First-principles data

[r2SCAN] Cu2HgSiSe3.583S0.417 in Pmn21, configurationally random alloy: formation energy = -0.4 eV per atom
[r2SCAN] TlAlGeS3 in P21/m: formation energy = -0.7 eV per atom